First-principles data

Compound  System  Theory  Remark  Result
β-Si3N4(0001) with 6.0 NH2 and 6.0 NH per nm²  reaction N-H* + N-Al(NH2)2* → (N)2Al(NH2)* + NH3 (condensation; following N-H* + AlMe3 → N-AlMe2* + CH4 and then N-AlMe2* + NH3 → N-AlMe(NH2)* + CH4 and then N-AlMe(NH2)* + NH3 → N-Al(NH2)2* + CH4; the grafted Al is bonded to one N and two NH2 of the surface), 1.50 nm² cell  r2SCAN+rVV10  -  position of the slab's highest filled level on the vacuum scale prior to the reaction step -4.43 eV; slab LUMO energy relative to vacuum before the reaction step -0.80 eV; surface-normal dipole of the simulation cell at the TS minus that of the surface before reaction (positive outwards) 0.31 e Å
amorphous SiO2 with 1.4 free OH per nm²  etch step (*O)3SiF + H2O(g) → (*O)2SiF(OH) + *OH (H2O breaking the Si-O back bond), at the Si that starts bonded to F at 1.58, O at 1.63, O at 1.63 and O at 1.65 Å, whose 1.65 Å bond breaks, 1.45 nm² cell  r2SCAN+rVV10  one patch of a glass that a learned potential made; one site of one small amorphous model; the surface is metastable, as it has a lower form  vacuum-referenced highest occupied eigenvalue of the slab prior to the step -8.04 eV; lowest unoccupied level of the slab relative to the vacuum level before reaction -2.21 eV; out-of-plane dipole change per cell at the transition state (relative to the surface before reaction, positive outwards) 0.19 e Å
4H-SiC(0001), with one H on each top Si atom  etch step (*C)3Si• + HF(g) → (*C)3SiF + H(g) (the dangling bond taking F from HF), 0.98 nm² cell  r2SCAN+rVV10  on the hexagonally stacked one of this polytype's two terraces  highest occupied energy level of the slab relative to vacuum after the reaction step and removal of any gaseous product -6.32 eV; lowest unoccupied energy level of the slab relative to vacuum after the reaction step and removal of any gaseous product -3.50 eV; outward dipole difference per cell, μ_final − μ_initial, between the surfaces after and before the step, with any gaseous product desorbed -0.09 e Å
hydroxylated α-Al₂O₃(0001), with 15.3 bridging OH per nm²  reaction O-H* + AlH3(NMe3) → O-AlH2(NMe3)* + H2 (first ligand exchange), 1.37 nm² supercell  r2SCAN+rVV10  -  position of the slab's highest filled level on the vacuum scale prior to the reaction step -5.57 eV; slab LUMO energy relative to vacuum before the reaction step -0.60 eV; highest occupied level of the slab relative to the vacuum level after the reaction and removal of any gaseous product -5.18 eV; slab LUMO energy relative to vacuum after the reaction step (any gaseous product removed) -0.36 eV